Calculated properties

formula; symmetry; functional; result
intermetallic LaPt4Zn; Cmmm; r²SCAN; "CIE L* 80; a* coordinate in CIELAB color space 0.00; CIE b* 1; metric chroma C*ab 1"
americium palladium gold silicide Am2Pd3AuSi4; P-4m2; r²SCAN; "intraband plasma frequency 3.69 eV; root mean square (RMS) electron velocity on the Fermi surface 3.86 ×10⁵ m/s; ρλ 15.4 ×10⁻¹⁶ Ω m²; ħω_p,min 2.86 eV; largest principal plasma frequency 4.04 eV; product of bulk resistivity and mean free path (ρ0λ) along the optimal axis 13.7 ×10⁻¹⁶ Ω m²"
lanthanum gallium americium oxide La3Ga4AmO12; Pm; r²SCAN; "hole effective mass mh* at 20° to the [10−1] axis 35 mₑ; hole effective mass along [010] 45 mₑ"
Ba3HfRu2O9; P63/mmc; r²SCAN; "N_5d(EF) of Ba in states/(eV·Ba atom) 0.017; N_5d(EF) of Hf in states/(eV·Hf atom) 0.030; N_4d(EF) of Ru in states/(eV·Ru atom) 0.67; N_2p(EF) of O in states/(eV·O atom) 0.069"
intermetallic Mg3Ag4Al; R-3m; r²SCAN; K0 80 GPa
intermetallic SrHfRh; P4/nmm; r²SCAN; "N_4d(EF) of Sr in states/(eV·Sr atom) 0.61; N_5d(EF) of Hf in states/(eV·Hf atom) 1.28; N_4d(EF) of Rh in states/(eV·Rh atom) 0.28"
FeCo2; P4/mmm; r²SCAN; "average Bader charge of Fe 0.26 e; average Bader charge of Co -0.13 e"
Sc6Ni5Pd; Cmmm; r²SCAN; "G 47.7 GPa; E 126 GPa; Poisson coefficient 0.32; density 5.80 g/cc; bulk modulus 117 GPa; universal anisotropy index (5G_V/GR + KV/KR − 6) 0.00"
intermetallic TiSn; Pnma; r²SCAN; "intraband plasma frequency 1.67 eV; root mean square (RMS) electron velocity on the Fermi surface 2.82 ×10⁵ m/s; ρλ 51.5 ×10⁻¹⁶ Ω m²; ħω_p,min 1.58 eV; largest principal plasma frequency 1.76 eV; product of bulk resistivity and mean free path (ρ0λ) along the optimal axis 46.7 ×10⁻¹⁶ Ω m²"
AcBrF2; Cmcm; r²SCAN; V/N 22.1 Å^3/atom
sodium lithium indium telluride NaLiIn2Te4; I-4; r2SCAN+rVV10; "average Bader volume per Na atom 10.8 Å3; average Bader volume per Li atom 4.2 Å3; average Bader volume per In atom 24.8 Å3; average Bader volume per Te atom 54.5 Å3"
intermetallic Ag6Ga2Al; P-1; r²SCAN; ρλ product along the least favorable axis 14.1 ×10⁻¹⁶ Ω m²